Rb2NaTl3I6 in No. 12 was studied in r2SCAN+rVV10, where its Rb-site V_zz equals -0.46 ×10²¹ V/m², its asymmetry parameter of the electric field gradient at Rb equals 0.78, its magnitude of the Rb quadrupole coupling constant equals 1.49 MHz, its highest Rb NQR frequency equals 0.814 MHz, its Na-site V_zz equals 0.23 ×10²¹ V/m² and its asymmetry parameter of the electric field gradient at Na equals 0.48.

Within r2SCAN, Y3RhPt2Zn2In in No. 38 is found to have a cell volume per atom of 20.1 Å³/atom.

Tl3Bi3TiS8 in R-3m was studied in r2SCAN+rVV10, where its titanium 3d occupation number per atom equals 2.5, its occupied Ti 3d band centre relative to the VBM equals -2.51 eV, its sulfur 3p occupation number per atom equals 4.7 and its occupied S 3p band centre relative to the VBM equals -2.46 eV.

Within r2SCAN, La4Cu2In5 in P2/m is found to have an interband contribution to ε_2 at 0.5 eV of 73, an interband contribution to ε_2 at 0.75 eV of 47, an interband contribution to ε_2 at 1 eV of 31, an interband contribution to ε_2 at 1.25 eV of 25, an interband contribution to ε_2 at 1.5 eV of 25 and an interband contribution to ε_2 at 2 eV of 18.